First-principles data

LDA predicts that YHfNi$_2$ in P4/mmm has a N(E) within ~0.2 eV of E$_F$ of 0.820 states/eV per atom and an average Fermi velocity of 3.876 10⁵ m/s.

PBEsol gives NbMn$_8$Ru$_3$ in P3m1 an a-axis lattice constant of 4.621 Å, a unit-cell edge length c of 7.570 Å, a volumetric mass density of 9.912 g/cm^3 and an average nearest-neighbor distance ⟨d$_{NN}$⟩ of 2.385 Å.